Simulation summary

compound & symmetry & method & calculated energy gap [eV] \\
\hline
PbMg8Cd7Se8S8 & Cm & HSEsol & 2.03 \\
orthorhombic Zn$_3$Sr$_2$O$_5$ & Immm & DFT-HSE06 & 2.00 \\
monoclinic Cs$_3$GeSe$_3$ & C2/m & DFT-r2SCAN & 2.02 \\
Ba3Sn2O7 & I4/mmm & DD-RSH-CAM with spin-orbit coupling & 4.84 \\
monoclinic SnO$_5$S & C2/c & an optimally tuned hybrid with spin-orbit coupling & 6.29 \\
Y3ScO6 & Ia-3 & DD-RSH-CAM with spin-orbit coupling & 6.71 \\
orthorhombic AuHf$_3$N & Cmcm & DFT-HSE06 & 0.00 \\
cubic Sc$_2$CdSe$_4$ & Fd-3m & DFT-HSE06 & 1.35 \\
triclinic ZrGe$_{16}$Si$_{15}$S$_{48}$ & P1 & r2SCAN+rVV10 & 2.03 \\
CuK$_{2}$O$_{4}$Ta & P4/mmm, #123 & DFT-HSE06 & 3.16 \\
tetragonal GaHg$_3$Mg$_4$ & P4/mmm & DFT-r2SCAN & 0.00 \\
rhombohedral In$_2$MgN$_2$ & R-3m & DFT-HSE06 & 1.10 \\
tetragonal CdTl$_2$GeS$_4$ & I-42m & HSE06 with spin-orbit coupling & 1.25 \\
O3-CrNaO$_2$ & - & r2SCAN+rVV10 & 2.91 \\
La3BeScS7 & P63 & DFT-HSE06 & 1.96 \\
KCaBr3 & Pnma & an optimally tuned hybrid with spin-orbit coupling & 7.83 \\